Task: estimate the PBEsol ΔSCF on r²SCAN geometries result for the S–F complex (S_C–F_i) in 4H-SiC (4H polytype, charge +1, on the C site with 4 Si at 1.88 to 1.90 Å, atom: Si with 3 C at 1.87 to 1.88 Å, 1 F at 1.91 Å and 1 S at 2.25 Å, 1.9 Å from the defect) (remark: such values missed their lab check; the frozen core may make Si's shifts 10 to 20% too large).
Answer: Si 2p XPS chemical shift vs. the equivalent site in the defect-free crystal 1.02 eV and ΔEB(Si 2p) relative to the perfect-crystal Si site average 1.05 eV

Task: estimate the r²SCAN+rVV10 on rescaled r²SCAN geometries result for interstitial N in Ta2C (P-3m1) (most stable site, N next to 6 Ta and 2 C, N taken from NH3 with release of H2) (remark: not checked against measurements).
Answer: dissolution energy neglecting zero-point vibrations -0.33 eV and E_sol incl. r2SCAN ZPE -0.75 eV

Q: What does r²SCAN+rVV10 with PBEsol's Born charges and ε∞ give for a Ruddlesden-Popper Sr5Ti4O13 supercell (2 f.u.) in which Zr replaces 2 of the Ti atoms (lowest arrangement found, stress-free, space group Cc, the ideal Ruddlesden-Popper cell's axes a ≤ b, single domain at 0 K and fixed strain) (remark: this method missed its lab check; the cell is polar, so this may be a frozen ferroelectric's response)?
A: The static relative permittivity εr (lowest principal value) is 34.5, the second-largest eigenvalue of the total (electronic + ionic) dielectric tensor is 173 and the largest eigenvalue of the static dielectric tensor is 232.

Q: What does r2SCAN give for a Zn atom (bonded to 4 O; 3.86 Å from the defect) at interstitial H (charge -1; as H on metal; nearest metals Zn at 1.6 Å, Zn at 1.8 Å, Ga at 2.5 Å, Zn at 3.1 Å and Zn at 3.3 Å) in a-InGaZnO (In:Ga:Zn = 1:3:6) (remark: not checked against measurements; a learned potential made the glass; usually not the lowest form at this charge; without the cell's charged background, about 0.2 eV higher per unit of positive charge; with the core hole its sign may differ)?
A: The initial-state contribution to the Zn 1s binding energy shift from the average over Zn atoms in the defect-free film is -0.11 eV and the ΔEB(Zn 1s, initial state) with respect to the same site in the defect-free cell is -0.09 eV.

Q: What does r²SCAN+rVV10 give for the band of the antisymmetric C-H stretch of CH2 bonded to C and N (the lower in wavenumber of 2 such; one mode per cell) at the reacting site after the step Hf(NEtMe)4 → Hf(NEtMe)3* + NEtMe* on unpassivated Ge(100) reconstructed into asymmetric dimers with p(2×2) periodicity (1.3 nm² surface cell) (remark: not checked against measurements; the product may have lower forms)?
A: The IR band intensity per simulation cell (electric field along the surface normal) is 21 km/mol.

Task: estimate the r²SCAN with HSE06 band edges result for W on the Zn site (W_Zn) in inverse spinel Zn2SnO4 (P4_122, tetragonal) (4a site, CN = 6 (O), d_avg = 2.13 Å) (remark: a lower state may be missing; an unsure finite-size correction).
Answer: zero-phonon line (ZPL) for electron capture at q = +4 1.95 eV, dFC (electron capture, initial charge state +4) 0.80 eV, mean phonon energy ħω for electron capture at q = +4 68 meV, lower limit on the Huang–Rhys factor for electron capture by a center of charge +4 11.7, classical ΔEb for nonradiative electron capture at charge +4 0.42 eV and luminescence band width at 300 K for capture of an electron by the defect with charge +4 0.59 eV

Task: estimate the r²SCAN ΔSCF on r²SCAN+rVV10 geometries result for an Al atom (bonded to 3 O, and to O of the surface) of intact adsorbed Al(OiPr)3 on hydroxylated α-Al2O3(0001), with 15.3 bridging OH per nm² (coverage 0.73 per nm²) (remark: not checked against measurements).
Answer: core-level Al 2p3/2 binding-energy shift (relative to Al bonded to 3 O in gaseous Al(OiPr)3) -1.62 eV, initial-state part of the Al 2p3/2 shift (relative to Al bonded to 3 O in gaseous Al(OiPr)3) -0.74 eV and final-state (screening) part of the Al 2p3/2 shift (relative to Al bonded to 3 O in gaseous Al(OiPr)3) -0.88 eV

Task: estimate the DD-r²SCAN + one-dimensional multiphonon theory with HSE06 coupling result for Zr on Si's site next to interstitial O in α-quartz SiO2 (P3221) (net spin 0 μB at charge 0 and 1 μB at charge -1) (remark: a lower electronic state was found; such values missed their lab check badly, and real capture can be far faster).
Answer: direct nonradiative multiphonon electron capture cross section at T = 300 K, initial charge state 0 9.5e-16 cm²

Task: estimate the r²SCAN on r²SCAN+rVV10 geometries result for reacted C2H4 (inserted into a surface Si-Si bond) on F-terminated Si(100)-(2×1) (one F per dimer atom) (at a coverage of 0.85/nm²) (remark: other products may be lower).
Answer: change in the vacuum energy level from the adsorbate-free to the adsorbate-covered surface -0.67 eV

Task: estimate the result of a mean-field microkinetic model on rev-vdW-DF2 (worse than guessing on published processes) for thermal Cu ALD on Cu(111) (Cu(acac)2 + (CH3)2NNH2) (doses: 10 Pa for 2 s then 100 Pa for 10 s, with 5 s purges, acac: acetylacetonate) (remark: this model missed its lab check; the precursor already loosens a ligand as it lands; the model has no sink for the precursor's carbon, so any that stays limits growth; saturation is unsure, as dense layers rebuild the surface; no growth of Cu, with solid C favoured; that may be false, as this functional puts deposition too far uphill).
Answer: net Cu gain per ALD cycle at a substrate temperature of 300 °C 0.00 atoms/nm²

Q: What does r²SCAN+rVV10 give for one Ne atom in Y2Si2O7 (amorphous) (at one cell's bottleneck, in a ring of 2 Y, 2 Si and 4 O atoms, centred 1.53 Å from the nearest atom of the undisturbed glass, closest contact Ne to O 2.32 Å) (remark: not checked against measurements; a learned potential made the glass; bonds of the glass change)?
A: The permeation activation energy EP (maximum along the most favorable pathway through the glass, measured from the free gas) is 2.05 eV, the Ea for diffusion (highest transition state on the easiest route through the glass vs. the most stable site) is 2.12 eV and the zero-point energy (ZPE) correction to the energy barrier for permeation is 0.04 eV.

Q: What does r²SCAN+rVV10 with HSE06 band edges give for As on the Ge site (As_Ge) in Ge4SeS3 (P-1, triclinic) (ordered alloy, host site 2i (neighbors: 2 × S, 1 × Se, ⟨d⟩ = 2.47 Å)) (remark: this method missed its lab check)?
A: The (−/+) thermodynamic transition level above the valence band edge is 1.01 eV and the (−/+) thermodynamic transition level below the conduction band edge is 0.61 eV.

Task: estimate the LDA result for monoclinic P21/c ZrO2 with 6.25% cation-site Ga doping and 1.56% of O sites vacant for charge compensation (+3% biaxial strain relative to the polar phase's (001) plane, lowest-energy orientation for this phase, one Zr30Ga2O63 SQS cell) (remark: not checked against measurements; the polar phase is strongly distorted).
Answer: energy above the polar Pca2_1 film -92.1 meV per formula unit

Q: What does LDA give for a bilayer of H-WSTe (S-W-Te from the bottom) sliding from AbA BaB to AbA CbC stacking (anion positions in capital letters, lowest atomic plane first) (remark: not checked against measurements; rough, as the gap is nearly or fully closed; the LDA lacks long-range dispersion)?
A: The interlayer binding energy for AbA BaB stacking is 15.05 meV/Å^2.

Task: estimate the harmonic transition-state theory on RPBE//rev-vdW-DF2 result for the reaction MoCp2Cl2* + Si* → MoCp2Cl* + SiCl* on Mo(110) precovered with 11.4 Si per nm² (1.75 nm² cell) (remark: the surface itself rearranges; may be too fast, as any rise to the separated fragments isn't counted).
Answer: log10 of the forward reaction rate per site in s⁻¹ at unit coverages and 200 °C 10.6, log10 of the forward reaction rate per site in s⁻¹ at unit coverages and 300 °C 11.2 and log10 of the forward reaction rate per site in s⁻¹ at unit coverages and 400 °C 11.6

Q: What does r²SCAN+rVV10 give for W on the Sb site (W_Sb) in orthorhombic Sb2Se3 (at the 4c position, 5 × Se at ⟨d⟩ = 2.84 Å) (remark: the spin is unsure)?
A: The N_unpaired (q = -1) is 2 and the N_unpaired (q = -2) is 3.

Task: estimate the harmonic transition-state theory on rev-vdW-DF2 result for cyclo[CCCHCHCHCH]_ads → cyclo[CCCCHCHCH]_ads + H_ads at the Si/Ti-terminated Ti5Si3(0001) surface (remark: this method missed its lab check on barriers; the program warned about an electronic state).
Answer: lg(k_fwd/s⁻¹) at 200 °C 1.5, lg(k_fwd/s⁻¹) at 300 °C 3.4, lg(k_fwd/s⁻¹) at 400 °C 4.8 and log10 of the reverse rate constant in s⁻¹ at 300 °C, per site at unit coverages -4.2

Task: estimate the r²SCAN+rVV10 on rescaled PBEsol geometries result for the C adatom on the (111) surface of Ir (Fm-3m, cubic) ((332) vicinal, no reconstruction, step B (close-packed, triangular microfacet), 12.5 Å terraces, 1 C/8.1 Å of step) (remark: this method missed its lab check).
Answer: terrace-to-step segregation energy (lowest-energy site on each, positive for enrichment at steps) 0.13 eV, change in step energy per unit length on moving C from the terrace to the step -16 meV/Å, log₁₀(θ_step/θ_terrace) for the most favorable step and terrace sites in the dilute Boltzmann limit at 25 °C 2.2, log₁₀(θ_step/θ_terrace) for the most favorable step and terrace sites in the dilute Boltzmann limit at 200 °C 1.4 and log₁₀(θ_step/θ_terrace) for the most favorable step and terrace sites in the dilute Boltzmann limit at 400 °C 1.0

Q: What does r²SCAN+rVV10//rev-vdW-DF2 give for *SiH3I → *SiH2I + *H on Mo5Si3(110) (Si-terminated) (remark: not checked against measurements)?
A: The ΔE_rxn (species adsorbed separately) is -0.78 eV.

Q: What does r²SCAN+rVV10 give for a 2-atom Sn cluster on TiN(111), with a full layer of F in the places of the next N (lowest form found, unreacted with the surface) (remark: this method missed its lab check; rests on an intact structure that is metastable against reacting with the surface; an idealized termination)?
A: The island binding energy per atom with respect to well-separated adatoms (> 0 if bound) is 1.05 eV and the single-atom removal energy, referenced to an isolated adatom on the surface is 2.09 eV.

Q: What does rev-vdW-DF2 on r²SCAN+rVV10 geometries give for one H2O molecule in Na2Si2O5 (amorphous) (at one cell's bottleneck, in a ring of 4 Na, 2 Si and 6 O atoms, centred 1.94 Å from the nearest atom of the undisturbed glass, closest contact H to O 1.48 Å) (remark: not checked against measurements; a learned potential made the glass; bonds of the glass change; for the intact gas, which may also react with the glass; one of the path's saddles is unconfirmed, so the barrier may be too low; a lower path may be missing)?
A: The permeation activation energy EP (maximum along the most favorable pathway through the glass, measured from the free gas) is 0.43 eV and the Ea for diffusion (highest transition state on the easiest route through the glass vs. the most stable site) is 1.33 eV.

Q: What does optB86b-vdW on r²SCAN geometries give for vacancy-assisted Sb migration in NbAl3 (I4/mmm, tetragonal) (Al-substitutional, in a pair with V_Al, rich limits at Δμi = 0 or zero vacancy formation energy, whichever is reached first, without other compounds) (remark: the same calculation in r2SCAN missed its lab check; diffusion in real samples may be far faster)?
A: The activation energy of diffusion with equilibrium vacancies, Nb-rich is 1.89 eV and the activation energy of diffusion with equilibrium vacancies, Al-rich is 2.45 eV.

Q: What does HSE06 give for interstitial H near the interface of HfO2/SiO2 on Si(001) (SiO2 on the top face of Si(001), in the amorphous SiO2 1.4 Å from interface 1, 2-fold Si-coordinated at charge +1, 1-fold at charge -1) (remark: one site in one model; its depth differs with its charge)?
A: The net spin magnetic moment in charge state +1 is 0.00 μ_B, the d(H–Si), shortest bond of the H atom, q = +1 is 1.575 Å and the IAO charge of the H atom, charge state +1 is -0.17 e.

Q: What does TASK on r²SCAN geometries give for Se-doped Si (Fd-3m, 7.7×10²⁰ cm⁻³, 1.56 at.% substitutional Se) (periodic dopants in the neutral charge state, lattice vectors of the r2SCAN-relaxed undoped host, spin-orbit effects omitted) (remark: not checked against measurements; its carriers are neither clearly free nor bound; the conduction band edge is ill-defined)?
A: The shift of the lowest split CBM level upon doping is -0.302 eV, the spectral weight of the lowest sublevel of the split CBM is 49 %, the doping-induced shift of the second-lowest level of the split conduction band edge is 0.001 eV, the spectral weight of the second-lowest level of the split conduction band edge is 23 %, the dopant-induced energy shift of the third-lowest level arising from conduction-band-edge splitting is 0.277 eV and the spectral weight of the third-lowest split conduction-band-edge level is 25 %.